DFT-PBEsol predicts that In_{Zn} in Au₃Ba₄Zn (Pmm2) (1 in every 4 substituted) has a substitution energy of -0.36 eV.